Simulation summary

* trigonal LiTlS [P3m1]: PBEsol elastic tensor component C13 10.95 GPa, elastic tensor component C33 15.84 GPa, elastic tensor component C44 4.77 GPa, Poisson's ratio (Voigt–Reuss–Hill average) 0.311, isotropic aggregate VP 2.154 km/s, transverse elastic wave velocity in the polycrystal 1.128 km/s
* trigonal MgCd3Hg2S6 [P3m1], -0.8% uniaxial strain along [11-20]: SevenNet-l3i5+D3(BJ) (machine-learned potential) (remark: without LO-TO splitting) ω_max(Γ) 345 cm⁻¹
* trigonal Nb3AlCN [P-3m1]: PBEsol elastic tensor component C33 353.0 GPa, elastic tensor component C44 152.3 GPa, Poisson's ratio (Voigt–Reuss–Hill average) 0.263, isotropic aggregate VP 7.349 km/s, transverse elastic wave velocity in the polycrystal 4.168 km/s, Debye temperature ΘD from the average sound velocity 586.0 K
* cubic WMnNiAl [F-43m], +3% shear strain between [001] and [110]: vdW-DF-C09 N(E) within ~0.2 eV of EF 1.166 states/eV per atom, avg. Fermi velocity vF 2.484 10⁵ m/s, total energy per atom referenced to zero strain 4.471 meV/atom, shear component of the stress tensor 3.805 GPa